Simulation summary

1. Si3Ge (P-4m2) with Bi on 1.56% of the Ge sites (1.9×10²⁰ cm⁻³), ordered alloy, periodic array of neutral dopants, at the undoped r2SCAN lattice, no spin-orbit coupling: TASK on r2SCAN geometries (remark: not checked against measurements) ratio of free-electron concentration to dopant concentration 1
2. wurtzite GaN with 8.33% Ca and 8.33% Hf on the cation sublattice, (0001) film at -2% biaxial strain, one quasi-random Ga40Ca4Hf4N48 cell, lowest unconstrained path found for polarization reversal in 48 formula units: r2SCAN+rVV10 transition-state cell volume normalized per cation site 23.92 Å³, ratio of lattice constants c/a at the transition state 1.690, calculated energy band gap (at the transition state) 1.8 eV
3. amorphous InGaZnO_x (In/Ga/Zn molar ratio 2/3/1), O atom (bonded to 2 Ga and 2 Zn; 3.95 Å from the defect) at an O vacancy holding two H (charge +2; as one H on metal and a hydroxyl; the missing O was bonded to 2 In and 2 Ga; nearest metals Ga at 1.9 Å, Ga at 2.4 Å, In at 2.5 Å, In at 3.0 Å and In at 3.4 Å): HSE06 on r2SCAN geometries (remark: such values missed their lab check; a learned potential made the glass) C_Q(¹⁷O) 3.92 MHz
4. F-43m AlSb containing 5.4×10²⁰ cm⁻³ of Ge_Sb defects (3.12% of Sb sites), periodic array of neutral dopants, at the undoped r2SCAN+rVV10 lattice, no spin-orbit coupling: r²SCAN (remark: not checked against measurements) impurity scattering potential for holes (rms matrix element times cell volume) at q = 0.51 Å⁻¹ and 0.21 eV from the valence band edge 38 eV Å³
5. MoSi2 (space group I4/mmm), dissolved Ga, rich limits set by the pure elements or spontaneous vacancies, ignoring other compounds: optB86b-vdW on r2SCAN geometries (remark: the same calculation in r2SCAN missed its lab check; may not be converged with the cell's size; this route is in doubt) equilibrium activation energy Q for diffusion via Si vacancies in the Mo-rich limit, measured from its lowest-energy site 2.26 eV, equilibrium E_a for Si-vacancy-assisted diffusion from the ground-state site, Si-rich 2.95 eV
6. Br adsorbed on clean Nb(110), coverage 3.3 nm⁻², 0.92 nm² cell: r2SCAN+rVV10 (remark: from a provisional projection) mean ICOHP of the intact Nb–Nb back bonds before modification, for surface Nb bonded to 1 Br of the added atoms -2.13 eV, average back-bond ICOHP to Nb after surface modification (unbroken bonds, surface Nb with 1 added Br) -2.04 eV
7. reaction Cu(hfac)(cod)* → Cu(cyclo[CH2CH2CHCHCH2CHCHCH])(hfac)* + H* on Al-terminated θ-CuAl2(001) precovered with 21.9 Cu per nm², 1.83 nm² cell, cod: 1,5-cyclooctadiene, hfac: hexafluoroacetylacetonate: RPBE//rev-vdW-DF2 (remark: the barrier may be far too high, as the path may not begin at the reactant's lowest pose; counts from the reactant's rearranged layer; the top may be too high, as its layer is in a higher form than the reactant's; the layer is metastable; it binds differently on the clean surface) ΔE_a,app (covered − clean), with gas-phase reference states 0.93 eV
8. clean (001) facet of monoclinic WO3, reaction WF6 → WF5* + F* (dissociative adsorption), 1.08 nm² cell: transition-state theory on ωB97M-V//r2SCAN+rVV10 (remark: r2SCAN+rVV10 missed its lab check on barriers) log10(rate/s⁻¹) per free site from the gas at 1 Torr, 100 °C 0.7, log10(rate/s⁻¹) per free site from the gas at 1 Torr, 200 °C 0.5, log10(rate/s⁻¹) per free site from the gas at 1 Torr, 300 °C 0.4, log10(rate/s⁻¹) per free site from the gas at 1 Torr, 400 °C 0.4, log10 of the surface reaction rate constant in s⁻¹, starting from the adsorbed state, at 100 °C 4.0, log10 of the surface reaction rate constant in s⁻¹, starting from the adsorbed state, at 200 °C 5.5
9. wurtzite GaN with Be on 16.7% of the cation sites and Hf on 16.7% of the cation sites, stress-free, one quasi-random Ga32Be8Hf8N48 cell: LDA (remark: not checked against measurements) longitudinal acoustic velocity along c (open circuit) 6.76 km/s
10. acac adlayer on Al/Ru-terminated RuAl(110), 1.01 nm² cell, acac: acetylacetonate: r2SCAN+rVV10//rev-vdW-DF2 (remark: not checked against measurements; the slab's lower magnetic state isn't used) mean formation energy per adsorbate at 1.0 per nm², referenced to CH4(g), H2O(g) and H2(g) 3.85 eV, mean formation energy per adsorbate at 2.0 per nm², referenced to CH4(g), H2O(g) and H2(g) 3.78 eV, mean formation energy per adsorbate at 3.0 per nm², referenced to CH4(g), H2O(g) and H2(g) 3.96 eV, mean formation energy per adsorbate at 3.9 per nm², referenced to CH4(g), H2O(g) and H2(g) 4.91 eV
11. monoclinic HfO2 (space group P21/c), Nb on Hf's site next to interstitial N, charge +2, atom: N with 2 O at 1.44 to 1.49 Å, 1 Nb at 2.07 Å and 1 Hf at 2.60 Å, part of the defect: HSE06 ΔSCF on r2SCAN geometries (remark: such values missed their lab check) N 1s core-level binding energy shift relative to substitutional N on the O site in charge state -1 6.42 eV
12. amorphous InGaZnO_x (In/Ga/Zn molar ratio 3/1/1), O atom (of those within 4 Å) whose 1s level changes most at an O vacancy (charge +2): LAK with a full core hole on r2SCAN geometries (remark: such values missed their lab check; a learned potential made the glass; some sites aren't minima in HSE06; some sites include a lasting rearrangement of the glass) mean shift of the O K-edge absorption onset relative to the same atom in the defect-free structure (34 sites) -0.14 eV, change in onset energy of an atom's O K-edge absorption on introducing the defect, lowest of 34 sites -1.42 eV, O K-edge XANES onset shift vs. the same atom without the defect (max of 34 sites) 0.70 eV, 1σ(ΔE_onset) for O K-edge absorption over 34 sites 0.41 eV, shift of the O K-edge absorption onset relative to the same atom without the defect, mean over the 5 sites bonded to 2 In, 1 Ga and 1 Zn -0.06 eV
13. wurtzite GaN, V_N–Zn_Ga pair, in its lowest form at each charge: r²SCAN (remark: not checked against measurements) relaxation volume ΔV_rel of the 0 charge state -1.6 Å³, formation energy sensitivity to equibiaxial tensile strain in the (001) plane for the defect with charge 0, ∂E_form/∂ε 42 meV/%, strain coefficient of the formation energy for uniaxial stress along [100], tension positive, charge state q = 0 14 meV/%
14. interstitial Co in a-C:H (36 at.% H), Fermi level at mid-gap: r2SCAN+rVV10 on r2SCAN geometries (remark: not checked against measurements; the glass is a bond-switching model; charge or spin leaves the guest in some cells) lowest-energy charge state 0.00 e
15. AlN(0001) with co-adsorbed H on surrounding sites, reaction GeH4(g) + NH2* → NH(GeH3)* + H2(g) (exchange with a surface group; the two bonds swap partners) at a surface Al atom, H on three top atoms in four, a neighbouring Al bears H, 1.00 nm² cell: RPBE//r2SCAN+rVV10 (remark: not checked against measurements; a higher saddle may lie on the way; a lower path may exist; the surface rearranged as it relaxed) E_a (relative to the adsorbed state) 3.20 eV, apparent barrier referenced to separated reactants 2.95 eV, E_a,rev (from adsorbed products) 2.44 eV
16. Si(001)–Si3N4 interface, interstitial H (charge +1; 0.9 Å into the amorphous Si3N4 from the interface; nearest its centre are H at 0.0 Å, N at 1.0 Å and N at 2.3 Å) in a stack: PBEsol on HSE06 geometries (remark: atoms' shifts narrowly missed their lab check; one small model of the interface; a bond of the stack has broken) defect-induced initial-state Si 2p core-level shift for one atom 2.9 Å from the defect center 0.32 eV, defect-induced initial-state N 1s core-level shift for one atom 3.2 Å from the defect center 1.64 eV, defect-induced initial-state N 1s core-level shift for one atom 3.3 Å from the defect center 0.23 eV, defect-induced chemical shift of the silicon 2p binding energy (initial state, one atom, lower-valued of 2 environments at 3.3 Å from the defect centre) 0.30 eV, initial-state Si 2p BE shift due to the defect for the atom with the higher of 2 distinct values 3.3 Å from its center 0.87 eV, mean defect-induced chemical shift of the silicon 2p binding energy (initial state, 2 atoms at 3.4 Å from the defect centre) 0.33 eV
17. gas-phase dissociation CoCp(CO)(NCMe)⁺ → CoCp(CO) + MeCN⁺, NCMe: acetonitrile: ωB97M-V//ωB97X-D3(BJ) (remark: not checked against measurements; the double hybrid and the other functionals disagree) D(0 K) 6.73 eV
18. gaseous IrCl3: ωB97M-V//PBE0-D3(BJ) energy of the singlet relative to the triplet 21.8 kJ/mol
19. [Ag(C3H4N2)(H2O)3]⁺(aq) + C3H4N2(aq) ⇌ [Ag(C3H4N2)2]⁺(aq) + 3 H2O, ligand, in any protonation state: pyrazole: ωB97M-V/SMD//B3LYP-D4 with no outer waters (remark: this method missed its lab check; the method's mean absolute error on like measurements is 9.3 log units) decadic logarithm of the complexation constant at 25 °C 5.6, standard-state reaction Gibbs free energy (25 °C) -32.2 kJ mol⁻¹
20. scission by aqueous OH⁻ of the Ge–N bond in a GeF3-NHGe(OH)3 cluster modeling the oxidized surface of germanium nitride, 3 further explicit waters, etchant at 1 mol/L, associative path: r2SCAN-D4/SMD//B3LYP-D4 (remark: this method missed its lab check) Gibbs energy change ΔG for forming the prereaction complex from the separated reactants at 25 °C -16.5 kJ mol⁻¹, free energy of intermediate 1 (adduct) at 25 °C with respect to the separated reactants -52.8 kJ mol⁻¹, ΔG(IM2) relative to isolated reactants (adduct, T = 25 °C) -111.9 kJ mol⁻¹, G_rel of the 3rd intermediate (adduct, T = 25 °C, zero at isolated reactants) -92.2 kJ mol⁻¹, ΔG(TS4) vs. separated reactants (2 H transfers, 25 °C) -87.7 kJ mol⁻¹, Gibbs free energy change from the separated reactants to the fourth intermediate (an adduct) at 25 °C -137.6 kJ mol⁻¹
21. ferroelectric Pca2_1 Hf0.5Zr0.5O2(001) film sandwiched between O-terminated IrO2(100) electrodes under short-circuit conditions, 8 cation planes thick, ordered alloy, rutile IrO2 strained to fit the film, abrupt single-domain model, polarization counted from cubic fluorite, with 1/2 O removed for each outermost cation at its top interface, at the top electrode: LDA on r2SCAN+rVV10 geometries (remark: the same calculation in r2SCAN+rVV10 missed its lab check; an electrode reconstructed; includes any change in the interface's bonding) change in electron Schottky barrier height on polarization reversal (P away from minus toward the electrode) 0.61 eV
22. β-phase Si3N4 (0001) surface functionalized with NH2 at 6.0 groups/nm² and NH at 6.0 groups/nm², etch step (*N)2(*NH)SiCl + HF(g) + H2O(g) → (*N)2(*NH)SiF + HCl(g) + H2O(g) (HF replacing Cl, with H2O as the proton's relay), 1.50 nm² cell: r2SCAN+rVV10 (remark: not checked against measurements) co-adsorption energy of the two reactant molecules (negative if bound) -1.47 eV
23. amorphous InGaZnO_x (In/Ga/Zn molar ratio 3/2/1), O atom (bonded to 4 In at 2.14 to 2.33 Å), defect-free, quenched sample 7: r²SCAN (remark: such values missed their lab check; a learned potential made the glass) C_Q(¹⁷O) 2.16 MHz, asymmetry parameter of the nuclear quadrupole interaction 0.87
24. protonolysis reaction SnCl4(g) + PH3(g) → Sn(PH2)Cl3(g) + HCl(g): r2SCAN-D4//ωB97X-D3(BJ) (remark: the same calculation in ωB97M-V missed its lab check on activation energies) activation enthalpy at 298 K relative to the separated reactants on the singlet surface 92.0 kJ mol⁻¹